Computed values

With r2SCAN, we obtain for Ca2AlGaTa2O10 in C2 a static permittivity of 28.1. With PBEsol, we obtain for NaCd2InSe2S2 in Fmm2 (remark: doubtful) a static permittivity of 9.3. In the lab, unstrained BaTiO3 (trigonal perovskite, R3m) shows a static permittivity of 500 (173 to 203 K, approximate, below 100 MHz). With PBEsol, we obtain for rhombohedral BaTiO3 in R3m (+1.6% biaxial strain in the (11-20) plane) (remark: doubtful: two programs disagree under PBEsol) a static permittivity of 40.7. Calculations on Al2AsPSe8 in C2 with r²SCAN+D3(BJ) (remark: doubtful: it relaxed to a cell whose proportions differ from the given one's by over 8%) yield a static permittivity of 7.7. Calculations on NaCuC2 in P4/mmm (+2% biaxial strain in the (110) plane, other dimensions held) with r2SCAN (remark: doubtful) yield a static permittivity of 6.3. With PBEsol, we obtain for InTaO4 in C2/m a static permittivity of 14.9. Experiment gives Ca(La0.5Nb0.5)O3 (alloy, perovskite, P21/c) a static permittivity of 23 (ceramic, microwave frequency). With PBEsol, we obtain for Ca2LaNbO6 in R-3 a static permittivity of 36.1. With r2SCAN, we obtain for BaPtAs2O8 in C2/m a static permittivity of 10.3. Calculations on Cd2Si2P3Bi in C2 with r2SCAN (remark: doubtful) yield a static permittivity of 15.4. With PBEsol, we obtain for Na2TeO4 in I-42m a static permittivity of 4.3. Calculations on Na2LaScTe4 in P2/m with PBEsol (remark: doubtful) yield a static permittivity of 18.8. Calculations on Lu3ScS8 in P1 with r2SCAN yield a static permittivity of 12.1.